Simulation summary

With r2SCAN on HSE06 geometries, we obtain for a nitrogen interstitial neighboring a manganese-on-gallium substitution in hexagonal GaN (charge +1, spin 2, about Cs symmetry, nucleus: Ga with 4 N at 1.90 to 2.01 Å, 3.44 Å from the atom with the most spin, mean of 2 alike) (remark: a state with opposed spins is lower; not HSE06's ground state) a quadrupole coupling eQVzz/h of ⁶⁹Ga of 49.8 MHz and a net spin on the atom (in its Voronoi cell) of 0.030 electrons.
With harmonic transition-state theory on optB88-vdW//rev-vdW-DF2, we obtain for SiHN(CH3)2* dissociating to N(CH3)2* + SiH* on Mo/Si-terminated tetragonal MoSi2 (110) (remark: the same calculation in rev-vdW-DF2 missed its lab check on barriers) a log10 of the forward rate constant in s⁻¹ (200 °C) of 7.1, a log10 of the forward rate constant in s⁻¹ (300 °C) of 8.3, a log10 of the forward rate constant in s⁻¹ (400 °C) of 9.1 and a log10 of the backward rate constant in s⁻¹ (300 °C, per site at unit coverages) of 7.2.
With r2SCAN+rVV10//rev-vdW-DF2, we obtain for ligand dissociation Zn(C2H5)(acac)* → acac* + Zn(C2H5)* on the (0001) facet of Co (acac: acetylacetonate) (remark: this method puts whole depositions too far uphill; a bond is so stretched that an adsorbate may be little more than its pieces) a reaction energy (each species adsorbed separately) of -0.67 eV.
With HSE06 on r2SCAN+rVV10 geometries, we obtain for HfO2 in the polar orthorhombic Pca2_1 structure with S substituted on 3.12% of the anion sites (stress-free, Hf32O62S2 cell, uniform polarization reversal with oxygen crossing the cation planes, through Pbcm) (remark: not checked against measurements) a switching barrier of 142.2 meV per formula unit.